## amorphous In-Ga oxide (In:Ga = 2:1), O atom (bonded to 4 In; 3.95 Å from the defect) at an O vacancy (charge +2; the missing O was bonded to 4 In; nearest metals In at 2.3 Å, In at 2.3 Å, In at 2.5 Å, In at 2.7 Å and Ga at 3.8 Å)
LAK on r2SCAN geometries results
remark: such values missed their lab check; a learned potential made the glass
¹⁷O quadrupole coupling C_Q (eQV_zz/h): -2.33 MHz